First-principles data

| Formula | Case | Method | Remark | Log10 of the reaction probability per collision from the gas (300 °C, if the layer doesn't block it) |
|---|---|---|---|---|
| the reaction Ru(PhEt)(chd)* → Ru(cyclo[C(CHCH3)CHCHCHCHCH])(chd)* + H* on Ru(0001) precovered with 5.0 H per nm² | 1.59 nm² cell, PhEt: ethylbenzene, chd: 1,3-cyclohexadiene | harmonic transition-state theory on optB88-vdW//rev-vdW-DF2 | the same calculation in rev-vdW-DF2 missed its lab check on clean surfaces' barriers; the search may have missed a lower arrangement of the layer; any barrier to entering the layer is left out; may be too fast, as any rise to the separated fragments isn't counted | 0.0 |
| reaction Mo(C6H6)2* → Mo(cyclo[CCHCHCHCHCH])(C6H6)* + H* on Mo(110) precovered with 11.4 H per nm² | slab area 1.75 × 10⁻¹⁴ cm² per cell | harmonic transition-state theory on rev-vdW-DF2 | this method missed its lab check on clean surfaces' barriers; the barrier may be too high, as the path starts above the reactants' lowest state; any barrier to entering the layer is left out; may be too fast, as any rise to the separated fragments isn't counted | 0.0 |
| bond scission in HCOOH* to give HCO* and OH* on Rh(111) with a pre-existing CO adlayer of density 6.0 nm⁻² | slab area 1.01 × 10⁻¹⁴ cm² per cell | harmonic transition-state theory on rev-vdW-DF2 | this method missed its lab check on clean surfaces' barriers; the barrier may be too high, as the path starts above the reactants' lowest state; any barrier to entering the layer is left out | -2.5 |
| N2H4(ad) → 2 NH2(ad) on Ir(111) (NH precoverage: 3.9 nm⁻²) | slab area 1.03 × 10⁻¹⁴ cm² per cell | harmonic transition-state theory on optB88-vdW//rev-vdW-DF2 | the same calculation in rev-vdW-DF2 missed its lab check on clean surfaces' barriers; the layer has a lower arrangement that the search missed; the search may have missed a lower arrangement of the layer; any barrier to entering the layer is left out | 0.0 |